DFT results

According to PBEsol, a substitutional zinc impurity at the boron site in BaLiBO3 [P2_1/c] (x_Zn = 12.5%) has a net magnetic moment of the simulation cell (spin only) of 1 Bohr magnetons and a largest single-site spin moment (m_max) of 0.249 Bohr magnetons. According to r²SCAN+rVV10, Ir substituting for Ru in RuCo2NiAl4 [C2] (1 in 4) has a mean density of states in a window of roughly ±0.4 eV centred on E_F of 0.291 states/eV per atom, a spin polarization around the Fermi energy of 25.96 %, a net magnetic moment of the simulation cell (spin only) of 3.303 Bohr magnetons and a largest single-site spin moment (m_max) of 0.874 Bohr magnetons. According to HSE12s, Zr6IrTe2 [P31m, #157] has a mean density of states in a window of roughly ±0.4 eV centred on E_F of 0.520 states/eV per atom. According to r2SCAN, neutral He(i) in HgTl2SnI4 [C2/m, #12] (24-atom supercell, referenced to the pure elements) has an energy of formation of 0.39 eV. At the r2SCAN level, Ti(Zr) in ZrNb3C2N2 [P4/mmm, #123] (sublattice concentration 1/4) shows a mean density of states in a window of roughly ±0.4 eV centred on E_F of 0.384 states/eV per atom. At the r2SCAN level, neutral Vac(Sn) in Pd8InSn2 [Immm, #71] (33-atom supercell, referenced to the pure elements) shows an energy of formation of 3.32 eV. According to HISS, the (10-10) surface plane of Y2ZrZn3 [P-3m1, #164] (12.6-Å-thick slab) has a mean density of states in a window of roughly ±0.2 eV centred on E_F of 0.634 states/eV per atom. At the HISS level, the (1 1 0) surface plane of Sc3GaO [Cmcm, #63] (6.4-Å-thick slab) (remark: doubtful: it includes the strain energy of another functional's geometry) shows a surface energy per unit area of 1.42 J/m². At the r²SCAN+rVV10 level, As(O) (next to 1 Bi and 2 Mg) in MgBi2O4 [C2/m, #12] (sublattice concentration 1/16) shows a net magnetic moment of the simulation cell (spin only) of 1 Bohr magnetons and a largest single-site spin moment (m_max) of 0.488 Bohr magnetons. At the HSE06 level, Co3Ni [I4/mmm, #139] (remark: doubtful: it includes the strain energy of another functional's geometry) shows a formation energy from the elements of -0.11 eV/atom. Measurements on HfO2 (phase not stated) find a band gap of 6.0 eV (gate dielectric). According to HSE06, Mo(Hf) in cotunnite HfO2 (sublattice concentration 1/8) has a theoretical largest gap near E_F of 2.905 eV, a theoretical energy of the lowest unoccupied state relative to the highest occupied state of 2.905 eV, a net magnetic moment of the simulation cell (spin only) of 2 Bohr magnetons and a largest single-site spin moment (m_max) of 1.230 Bohr magnetons. At the HISS level, the (1 1 0) surface plane of half-Heusler NaCdAs (18.4-Å-thick slab) shows a theoretical band gap of 0.81 eV. According to HSE06, Ti5AuIn4 [P4/mmm, #123] has a mean density of states in a window of roughly ±0.2 eV centred on E_F of 0.600 states/eV per atom. According to SevenNet-0 (machine-learned potential), neutral Al(V) (site 1 of 2) in MgV4AlC2 [P-6m2, #187] (32-atom supercell, referenced to the pure elements) has an energy of formation of 1.33 eV. According to r2SCAN, the (11-20) surface plane of epsilon-Ni3N (11.4-Å-thick slab) has an average nearest-neighbor distance of 1.841 Å, a distance between the top and bottom atomic planes of the slab of 10.33 Å and a minimum distance between any two atoms of 1.774 Å. According to HSE06, Y(Ba) (9-fold site) in Ba5Al5P [P-6m2, #187] (sublattice concentration 1/15) (remark: doubtful: it includes the strain energy of another functional's geometry) has an energy of substitution of 0.43 eV. At the HISS level, the (11-20) surface of BaMoF6 [R-3m] (3.7 Å film) shows an EA of 3.94 eV. At the PBEsol level, the (1 1 0) surface plane of CsLiSeO4 [F-43m, #216] (11.5-Å-thick slab) shows a theoretical band gap of 3.78 eV. According to HSE06, the (0 1 0) surface plane of PtNiCu2Al6 [Cm, #8] (6.2-Å-thick slab) (remark: doubtful: it includes the strain energy of another functional's geometry) has a surface energy per unit area of 1.44 J/m². According to MEAM (force field), Ti2NiAl [I4/mmm, #139] has a second-order elastic constant C44 of 109.9 GPa, a Poisson's ratio (Voigt–Reuss–Hill average) of 0.252, a longitudinal acoustic velocity (polycrystalline average) of 7.199 km/s, a transverse acoustic velocity v_T in polycrystalline form of 4.146 km/s and a θ_D from the mean sound velocity of 562.1 K. At the r2SCAN level, Ga5N2P2Sb [Cm, #8] shows a mean density of states in a window of roughly ±0.4 eV centred on E_F of 0.119 states/eV per atom. At the GAM level, neutral B(i) in Ba2Pt3ZnSi4 [P-4m2, #115] (30-atom supercell, referenced to the pure elements) (remark: doubtful: it includes the strain energy of another functional's geometry) shows an energy of formation of 1.70 eV. According to PET-OMAD-S (machine-learned potential), Sr2CaAg6 [P6/mmm, #191] has an arithmetic mean of the Voigt and Reuss shear moduli of 17.78 GPa, a VRH Young's modulus of 46.98 GPa, a second-order elastic constant C11 of 90.32 GPa, a second-order elastic constant C12 of 56.43 GPa, a second-order elastic constant C13 of 27.79 GPa and a second-order elastic constant C33 of 41.31 GPa. According to PET-OMat-S (machine-learned potential), TaNi2Al5 [I4/mmm] has a formation energy from the elements of -0.46 eV/atom. At the r2SCAN level, Se substituting for O (site 2 of 3) in Ba6O5F [C2/m] (1 in 15) shows a lattice parameter along the a axis of 6.897 Å, a cell parameter along the b axis of 11.88 Å, a c-axis lattice parameter of 6.857 Å, a mean distance between the dopant and its 6 nearest neighbours of 3.032 Å and a relative change in volume per atom of 3.964 %. At the MACE-MPA-0 (machine-learned potential) level, neutral Vac(Ru) in Ba3Ru4Ga4 [I-42m, #121] (33-atom supercell, referenced to the pure elements) shows an energy of formation of -0.08 eV. At the LDA level, a sheet of ZrMoTe4 [Cm, #8] (1 layer thick) shows a WF of 5.42 eV. At the rVV10 level, neutral Vac(O) (site 4 of 4) in O2I [P21/c, #14] (24-site supercell, μ_O at the O-rich limit) shows an energy of formation of 1.20 eV. According to PBEsol, the (1 0 0) surface plane of Ba2YO3F [P4/nmm, #129] (8.7-Å-thick slab) has an ionisation energy of 3.73 eV. According to HISS, neutral Ti(Ta) in TiTa2Mo5 [I4/mmm, #139] (cell size N_atoms = 32) has a mean density of states in a window of roughly ±0.4 eV centred on E_F of 0.783 states/eV per atom. According to r2SCAN, C(Zn) in LiNbO3-type ZnTiO3 (sublattice concentration 1/8) has a lattice parameter along the a axis of 5.062 Å, a c-axis lattice parameter of 13.86 Å, a mean distance between the dopant and its 6 nearest neighbours of 2.100 Å and a relative change in volume per atom of -0.424 %. At the r²SCAN+D3(BJ)-ATM level, the (10-10) surface plane of TiCu2 [P6/mmm, #191] (3.6-Å-thick slab) shows a surface energy per unit area of 2.53 J/m².